Calculated properties

Q: What does HSE06 give for In₃GaSb₂As₂ in No. 38?
A: The calculated bandgap is 0.44 eV.

Task: estimate the r2SCAN result for a neutral Zr vacancy in ZrCo5 in F-43m (24-atom cell).
Answer: D(E) averaged from about 0.4 eV below to about 0.4 eV above EF 1.046 states/eV per atom, degree of spin polarisation around EF -65.85 %, total spin magnetic moment of the cell 32.48 μ_B and largest single-site spin moment (m_max) 2.023 μ_B

Q: What does r2SCAN give for Zn_In (next to 3 P and 1 Sb) in In₂GaP₂Sb in No. 8 (1 out of 12)?
A: The ΔE_sub is 0.19 eV.

Task: estimate the PBEsol result for In_Mg in Mg₂Ga₅ in No. 139 (1 out of 12).
Answer: D(E) averaged from about 0.4 eV below to about 0.4 eV above EF 0.279 states/eV per atom

Task: estimate the LDA result for Mn_Sn in fluorite-type PtSn₂ in No. 225 (1 out of 16).
Answer: D(E) averaged from about 0.4 eV below to about 0.4 eV above EF 0.365 states/eV per atom, degree of spin polarisation around EF -1.71 %, total spin magnetic moment of the cell 4.2 μ_B and largest single-site spin moment (m_max) 4.053 μ_B

Q: What does PBEsol give for Hg_Se⁰ (site 4 of 5) in Hg₃Zn₂Se₅ in No. 8 (30-atom supercell, referenced to the pure elements)?
A: The energy of formation is 1.60 eV.

Task: estimate the HSE06 result for a (010)-oriented surface of Pt₃Pd₂Ga in No. 12 (4.2 Å slab).
Answer: WF 5.03 eV

Task: estimate the r²SCAN+D3(BJ) result for Zn_In (4-fold site) in In₂Te₃ in No. 1 (1 out of 14).
Answer: unit-cell edge length a 4.262 Å, length of lattice vector b 4.347 Å, c lattice constant 10.39 Å, average nearest-neighbor distance at the 4-coordinate dopant site 2.667 Å and atomic volume change ΔΩ/Ω0 -0.668 %

Task: estimate the MACE-MPA-0 (machine-learned potential) result for Rh₃In₃Ga in No. 166.
Answer: K0 116 GPa

Q: What does PBEsol give for SrMg₂F₆ in No. 162?
A: The formation energy from the elements is -3.69 eV/atom.

Q: What does N12 give for Bi_Te (site 1 of 2) in Li₂In₂STe₃ in No. 5 (1 out of 12) (remark: doubtful: it includes the strain energy of another functional's geometry)?
A: The ΔE_sub is 1.71 eV.

Q: What does rev-vdW-DF2+SOC give for a (110)-oriented surface of MnFeAl₂ in No. 225 (4.1 Å slab)?
A: The WF is 4.66 eV.

Task: estimate the LAK result for In₄Al₄As₅Sb₃ in No. 8 (remark: doubtful: it includes the strain energy of another functional's geometry).
Answer: formation energy from the elements -0.37 eV/atom

Task: estimate the PBEsol result for a (110)-oriented surface of Co₂PdNi₂ in No. 139 (3.6 Å slab).
Answer: surface energy σ 2.40 J/m2

Q: What does LDA give for Re_Pt in L1₂-ordered Pt₃Ag (1 out of 24) (remark: doubtful: it includes the strain energy of another functional's geometry)?
A: The ΔE_sub is 0.49 eV.

Task: estimate the PBEsol+DMFT result for VFe₂Sn₂Pb in No. 65.
Answer: calculated bandgap 0.00 eV

Task: estimate the HSE06 result for ScHfPt4Si2 in Amm2.
Answer: D(E) averaged from about 0.4 eV below to about 0.4 eV above EF 0.232 states/eV per atom

Task: estimate the HSE06 result for a (100) thin film of Pd₅Au₇ (~13 Å thick ({10-12} of the parent hexagonal lattice)).
Answer: D(E) averaged from about 0.2 eV below to about 0.2 eV above EF 0.300 states/eV per atom

Q: What does HSE06 give for a (010)-oriented surface of Li₂PtO₃ in No. 12 (4.5 Å slab) (remark: doubtful: the run may have ended in a false, metastable or unconverged electronic or spin state)?
A: The WF is 5.05 eV.

Q: What does r²SCAN+D3(BJ) give for H substituting for O (4-fold site) in Ti4O5 in I4/m (1 in 20)?
A: The D(E) averaged from about 0.4 eV below to about 0.4 eV above EF is 0.474 states/eV per atom.

Task: estimate the r²SCAN-L result for IrNiCu₂Ag₃ in No. 8 (remark: doubtful: it includes the strain energy of another functional's geometry).
Answer: IrNiCu₅–IrNiAg₅ mixing energy (Cm endmembers as reference) 65.84 meV/atom

Task: estimate the r2SCAN result for Au_Ir in Mg₂IrAl₃ in No. 166 (1 out of 8).
Answer: D(E) averaged from about 0.4 eV below to about 0.4 eV above EF 0.346 states/eV per atom

Q: What does r2SCAN give for Pd5Zn2Al in I4/mmm?
A: The atomic volume is 14.2 Å³ per atom.

Q: What does HLE17 give for a (010) thin film of Y₂GeAs (~11 Å thick, indexed on the ordered crystal's axes, outermost Y replaced by Lu) (remark: doubtful: the run may have ended in a false, metastable or unconverged electronic or spin state)?
A: The D(E) averaged from about 0.2 eV below to about 0.2 eV above EF is 0.397 states/eV per atom.

Q: What does HSE06 give for V_O⁰ (site 2 of 2) in YScAs₂O₈ in No. 119 (48-atom supercell)?
A: The calculated maximum bandgap in the neighbourhood of the Fermi energy is 4.869 eV and the calculated electronic gap between occupied and empty levels is 4.869 eV.

Task: estimate the optB88-vdW result for Ru2Zn11In in P1 (close pair).
Answer: D(E) averaged from about 0.4 eV below to about 0.4 eV above EF 0.377 states/eV per atom

Task: estimate the PBEsol result for In₂SnMoO₈ in No. 65 (remark: doubtful).
Answer: relative permittivity εr (electronic contribution, averaged over directions) 6.024 and orientationally averaged refractive index in the long-wavelength limit 2.454

Q: What does PBEsol give for a (110)-oriented surface of GaGe₂Bi in No. 122 (10.6 Å slab)?
A: The WF is 4.27 eV.

Q: What does LDA give for Sc₃Cu₃SeS₅ in No. 157?
A: The mh* (harmonic average over directions) is 0.504 m_0.

Q: What does LDA give for Te_Ga in chalcopyrite CuGaSe₂ (1 out of 8) (remark: doubtful: it includes the strain energy of another functional's geometry)?
A: The ΔE_sub is 3.08 eV.

Q: What does HSE06 give for TiWO₅ in No. 8?
A: The calculated bandgap is 2.77 eV.

Q: What does HSE06 give for the (110) surface of Ta4Rh5In in P4/mmm (4.1 Å film)?
A: The D(E) averaged from about 0.2 eV below to about 0.2 eV above EF is 0.591 states/eV per atom.